Calculated properties

At the r2SCAN+rVV10 level, the reaction O-HfCl3* + H2O + H2O → O-HfCl2(OH)* + HCl + H2O (co-reactant's ligand exchange; following O-H* + HfCl4 → O-HfCl3* + HCl; the grafted Hf is bonded to one O and one OH of the surface) on hydroxylated α-cristobalite SiO2(101) with 4.9 single silanols per nm² (1.63 nm² cell) shows a zero-point correction to the co-adsorption energy of both molecules before reaction of 0.24 eV and a zero-point energy correction to the reaction energy from the separated reactants to the separated products of -0.06 eV.

According to r2SCAN+rVV10, the etch step (*Si)2(*SiF)SiF + H2O(g) + H2O(g) → (*Si)2(*SiF)Si(OH) + HF(g) + H2O(g) (H2O replacing F, with a second H2O as the proton's relay) on F-Si(100) surface (2×1, 1 F on each dimer atom) (1.18 nm² cell) has a zero-point correction ΔE_ZPE to the adsorption energy of the co-adsorbed reactant pair of 0.15 eV and a zero-point energy correction to the reaction energy from separated reactants to separated products of -0.02 eV.